Computed values

HSE06 run on Ag₃TlGa₂S₆ in I4̄ finished: calculated band gap Eg = 1.44 eV
SCAN+rVV10 run on zirconium triselenide in Cmcm, under 4 GPa pressure (remark: doubtful: the gap is so narrow that the bands may be crossed or inverted) finished: calculated band gap Eg = 0.03 eV; vs measured: ZrSe3 (ZrSe3 type, P21/m) at ambient pressure: optical gap = 1.25 eV
r2SCAN run on Rb₂NaCoH₆ in P3̄m1, +1.2% shear, axes [0001] and [11̄00] finished: calculated band gap Eg = 2.41 eV
Hartree-Fock run on Hg₂CdSeTe₂ in P3m1 finished: calculated band gap Eg = 5.58 eV
GW (G₀W₀@HSE06) run on chlorine in Cmce finished: calculated band gap Eg = 7.02 eV
HSE06 run on AgCdSbS₄ in I4̄, using the AgCdPS₄ cell parameters finished: calculated band gap Eg = 2.29 eV
HSE12 run on Y₂Pd₄In₃ in P3̄m1 finished: calculated band gap Eg = 0.00 eV
evGW0@r²SCAN run on ZnHgSSe in P3m1, (101̄0)-plane biaxial strain: -1.5% finished: calculated band gap Eg = 1.22 eV
WC run on pyrite-type lead dioxide in Pa3̄, (001)-plane biaxial strain: -0.5% finished: calculated band gap Eg = 0.00 eV; vs measured: unstrained PbO2 (β, P42/mnm): optical gap = 1.7 eV
WC run on L12 Pt₃Ag, -1% [110] uniaxial strain finished: calculated band gap Eg = 0.00 eV
B1WC run on C3H20N4Se10 in Fmm2 finished: calculated band gap Eg = 2.10 eV
rev-vdW-DF2 run on In2Ga4Te3S3 in Cm, +2.25% shear strain between [010] and [001] finished: calculated band gap Eg = 0.92 eV
HISS run on Pd₇Cd in Fm3̄m, (110)-plane biaxial strain: -1.2% finished: calculated band gap Eg = 0.00 eV
HISS run on C₄H₁₀N₂O₄ in Pccn, (010)-plane biaxial strain: -2% finished: calculated band gap Eg = 7.97 eV
HSE12 run on Au₆In₅Bi in R32, +3% [11̄00] uniaxial strain finished: calculated band gap Eg = 0.00 eV
LDA run on ZrMnGe in I4/mmm, under uniaxial strain of +2.25% in the [001] direction, other dimensions fixed finished: calculated band gap Eg = 0.00 eV
PBEsol run on LaScAl₂O₆ in P3̄m1, +0.5% [112̄0] uniaxial strain finished: calculated band gap Eg = 3.53 eV
HSE06 run on PtAg₃ in I4/mmm finished: calculated band gap Eg = 0.00 eV
HISS run on C₆N₆O₃ in P2₁, under 6 GPa pressure finished: calculated band gap Eg = 3.81 eV
GW (G₀W₀@r²SCAN) run on GaBP₂ in P3m1, (112̄0)-plane biaxial strain: -0.8% finished: calculated band gap Eg = 0.81 eV
HSE06 run on Pb₄CdS₄Se in R3m finished: calculated band gap Eg = 1.01 eV
LDA run on W2Mo2CrC5 in Amm2, -4.5% biaxial strain in the (001) plane, other dimensions held finished: calculated band gap Eg = 0.00 eV
HSE06 run on Mg₆Te₅Se in C2/m finished: calculated band gap Eg = 1.14 eV
PBEsol run on FeCo₆Ge in P6̄m2 finished: calculated band gap Eg = 0.00 eV